DFT results

Q: What does RPBE//rev-vdW-DF2 give for the reaction MoHCp(CO)3(g) → Mo(s) + 1/2 C2H4(g) + 2 C2H2(g) + 3 CO(g) (remark: this method missed its lab check, putting depositions too far uphill)?
A: The ZPE-uncorrected reaction energy (electronic energies only) is 6.25 eV, the free energy change of the reaction at 200 °C, 1 bar of each gas is 2.63 eV, the free energy change of the reaction at 300 °C, 1 bar of each gas is 1.93 eV and the free energy change of the reaction at 400 °C, 1 bar of each gas is 1.24 eV.

Task: estimate the rev-vdW-DF2 result for the reaction Ru(dmbd)(CO)3(g) + 3 O2(g) → Ru(s) + 9 CO(g) + 5 H2(g) (dmbd: 2,3-dimethylbutadiene) (remark: this method missed its lab check, putting depositions too far uphill).
Answer: ZPE-uncorrected reaction energy (electronic energies only) -0.99 eV, free energy change of the reaction at 200 °C, 1 bar of each gas -9.10 eV, free energy change of the reaction at 300 °C, 1 bar of each gas -10.50 eV and free energy change of the reaction at 400 °C, 1 bar of each gas -11.91 eV